First-principles data

Formula; Case; Method; Remark; Result
gaseous AsClBr2; name: dibromochloroarsine; ωB97M-V//ωB97X-D3(BJ); -; "change in the cation's energy on relaxing from the neutral's geometry -0.37 eV; change in the anion's energy on relaxing from the neutral's geometry -1.46 eV"
gaseous FeI2; name: iron diiodide; ωB97M-V//ωB97X-D3(BJ); a ground state's spin is unsure; change in the cation's energy on relaxing from the neutral's geometry -0.10 eV
gaseous SbCl3(OH2); name: aquatrichloroantimony; ωB97M-V//ωB97X-D3(BJ); -; "change in the cation's energy on relaxing from the neutral's geometry -0.62 eV; change in the anion's energy on relaxing from the neutral's geometry (the anion is in loosely held pieces) -1.70 eV"
gaseous SrF2; name: strontium difluoride; ωB97M-V//ωB97X-D3(BJ); -; "change in the cation's energy on relaxing from the neutral's geometry -1.05 eV; change in the anion's energy on relaxing from the neutral's geometry -0.06 eV"
gaseous IrI(CO)3; name: tricarbonyliodoiridium; ωB97M-V//ωB97X-D3(BJ); -; "change in the cation's energy on relaxing from the neutral's geometry -0.19 eV; change in the anion's energy on relaxing from the neutral's geometry -0.23 eV"
gaseous TMCTS; name: 2,4,6,8-tetramethylcyclotetrasiloxane; ωB97M-V//ωB97X-D3(BJ); -; change in the cation's energy on relaxing from the neutral's geometry -0.84 eV
gaseous Ru(acac)(cod); name: (acetylacetonato)(1,5-cyclooctadiene)ruthenium; ωB97M-V//ωB97X-D3(BJ); -; "change in the cation's energy on relaxing from the neutral's geometry -0.32 eV; change in the anion's energy on relaxing from the neutral's geometry -0.06 eV"
gaseous AsMe2Ph; name: dimethyl(phenyl)arsine; ωB97M-V//ωB97X-D3(BJ); -; change in the cation's energy on relaxing from the neutral's geometry -0.86 eV